Computed values

Q: What does r2SCAN+rVV10 give for CsHf5Nb3Zn2Bi4 (Pmm2)?
A: The calculated density is 9.67 g/cm^3, the energy of cohesion is 4.69 eV per atom and the DOS at E_F is 0.495 per eV per atom.

Q: What does r2SCAN give for Lu2TaAlC2 (P6_3/mmc)?
A: The calculated density is 10.05 g/cm^3, the energy above the convex hull of competing phases is 60 meV per atom, the energy of cohesion is 6.52 eV per atom and the DOS at E_F is 0.36 per eV per atom.

Q: What does r2SCAN+rVV10 give for W6TeBr3Cl7 (R32)?
A: The calculated density is 6.21 g/cm^3, the energy above the convex hull of competing phases is 26 meV per atom and the energy of cohesion is 4.63 eV per atom.

Q: What does r2SCAN+rVV10 give for RbAlCl4 (Pnma)?
A: The calculated density is 2.42 g/cm^3, the energy above the convex hull of competing phases is -101 meV per atom and the energy of cohesion is 3.73 eV per atom.

Task: estimate the r2SCAN+U result for rhodium vanadate (RhVO4) (P2_1).
Answer: calculated density 5.95 g/cm^3

Task: estimate the r2SCAN result for AgInZrF8 (Cc).
Answer: calculated density 5.16 g/cm^3, energy above the convex hull of competing phases 27 meV per atom and energy of cohesion 4.70 eV per atom

Task: estimate the r2SCAN result for BaCaZn2Ga2O7 (Pna2_1).
Answer: calculated density 5.23 g/cm^3, energy above the convex hull of competing phases -22 meV per atom and energy of cohesion 4.82 eV per atom

Q: What does r2SCAN+rVV10 give for K2Mg7Sn2As8 (P-4m2)?
A: The calculated density is 3.66 g/cm^3 and the energy of cohesion is 3.03 eV per atom.

Q: What does r2SCAN+U give for Co2Ti3O8 (R-3m)?
A: The calculated density is 4.41 g/cm^3 and the energy above the convex hull of competing phases is 103 meV per atom.

Task: estimate the r2SCAN result for CoGa3Si2O10 (P21212).
Answer: calculated density 4.45 g/cm^3, energy above the convex hull of competing phases 48 meV per atom and energy of cohesion 5.46 eV per atom

Task: estimate the r2SCAN result for Ba4Mg4SbAs3F4 (P4mm).
Answer: calculated density 4.63 g/cm^3, energy above the convex hull of competing phases 7 meV per atom and energy of cohesion 4.13 eV per atom

Task: estimate the r2SCAN result for CoRhAs (Pnma).
Answer: calculated density 10.13 g/cm^3, energy above the convex hull of competing phases 115 meV per atom, energy of cohesion 4.60 eV per atom and DOS at E_F 0.52 per eV per atom

Q: What does r2SCAN give for CuS2 (Pa-3)?
A: The calculated density is 4.38 g/cm^3, the energy above the convex hull of competing phases is 11 meV per atom, the energy of cohesion is 3.44 eV per atom and the DOS at E_F is 0.48 per eV per atom.
In experiments on CuS2 (Pa-3), the density is 4.24 g/cm³ (pyrite type).

Task: estimate the r2SCAN+rVV10 result for Rb8Hg4InSn2VTe16 (P-42m).
Answer: calculated density 5.76 g/cm^3, energy above the convex hull of competing phases 37 meV per atom and energy of cohesion 2.71 eV per atom

Q: What does r2SCAN give for Cu5Sn4 (C2/m)?
A: The calculated density is 8.34 g/cm^3, the energy above the convex hull of competing phases is 31 meV per atom, the energy of cohesion is 3.58 eV per atom and the DOS at E_F is 0.31 per eV per atom.

Task: estimate the r2SCAN result for Na2MgSnSi4O12 (C2).
Answer: calculated density 3.71 g/cm^3, energy above the convex hull of competing phases -23 meV per atom and energy of cohesion 5.75 eV per atom

Q: What does r2SCAN give for Ag2ZnSi4H3I3 (P-1)?
A: The calculated density is 3.93 g/cm^3, the energy above the convex hull of competing phases is 98 meV per atom and the energy of cohesion is 2.93 eV per atom.

Q: What does PBEsol give for La2NS (R-3m)?
A: The calculated density is 6.38 g/cm^3, the energy above the convex hull of competing phases is 2 meV per atom and the DOS at E_F is 0.39 per eV per atom.

Q: What does r2SCAN give for AlB3C3N2 (Aem2)?
A: The calculated density is 1.59 g/cm^3, the energy above the convex hull of competing phases is 306 meV per atom and the energy of cohesion is 6.46 eV per atom.

Q: What does r2SCAN give for HfZrCo2Al8Sb4 (I4/mmm) (no spin)?
A: The calculated density is 5.66 g/cm^3, the energy of cohesion is 3.81 eV per atom and the DOS at E_F is 0.691 per eV per atom.

Q: What does r2SCAN give for Li31MnO8SCl15 (Cm)?
A: The calculated density is 2.13 g/cm^3, the energy above the convex hull of competing phases is 24 meV per atom and the energy of cohesion is 3.72 eV per atom.

Task: estimate the r2SCAN result for SrAg4PbBi2Cr16O56 (I4).
Answer: calculated density 4.12 g/cm^3, energy above the convex hull of competing phases 24 meV per atom and energy of cohesion 4.57 eV per atom

Task: estimate the PBEsol result for Nb3Se2S4 (P4_2/n).
Answer: calculated density 5.03 g/cm^3, energy above the convex hull of competing phases 235 meV per atom and DOS at E_F 0.50 per eV per atom

Task: estimate the r2SCAN+rVV10 result for BeAl2SiO6 (C2).
Answer: calculated density 3.65 g/cm^3, energy above the convex hull of competing phases 50 meV per atom and energy of cohesion 6.50 eV per atom

Task: estimate the r2SCAN+rVV10 result for Na2Pd5AlI2Cl2 (I4/mmm).
Answer: calculated density 5.87 g/cm^3, energy above the convex hull of competing phases 50 meV per atom, energy of cohesion 3.76 eV per atom and DOS at E_F 0.23 per eV per atom

Q: What does r2SCAN give for LiMg30IrV16O72 (P3)?
A: The calculated density is 4.05 g/cm^3 and the energy of cohesion is 5.55 eV per atom.

Q: What does r2SCAN give for Cs2NaTa2As4O12Cl (Fd-3)?
A: The calculated density is 4.41 g/cm^3, the energy above the convex hull of competing phases is 85 meV per atom and the energy of cohesion is 4.99 eV per atom.

Q: What does r2SCAN give for Nb2SnB3 (Cmmm)?
A: The calculated density is 7.35 g/cm^3, the energy above the convex hull of competing phases is 85 meV per atom, the energy of cohesion is 6.38 eV per atom and the DOS at E_F is 0.29 per eV per atom.

Task: estimate the r2SCAN+rVV10 result for MnSnO4 (Pbcn).
Answer: calculated density 6.31 g/cm^3 and energy of cohesion 4.99 eV per atom

Q: What does r2SCAN give for Cs2BaCaH6 (Fm-3m)?
A: The calculated density is 3.24 g/cm^3, the energy above the convex hull of competing phases is 44 meV per atom and the energy of cohesion is 2.41 eV per atom.

Task: estimate the r2SCAN result for Sc2In2Ta2N3 (P-3m1).
Answer: calculated density 9.37 g/cm^3, energy of cohesion 6.05 eV per atom and DOS at E_F 0.236 per eV per atom

Q: What does r2SCAN give for FeAu6HgBi4Sb12 (R-3)?
A: The calculated density is 9.85 g/cm^3, the energy above the convex hull of competing phases is 68 meV per atom, the energy of cohesion is 2.70 eV per atom and the DOS at E_F is 0.39 per eV per atom.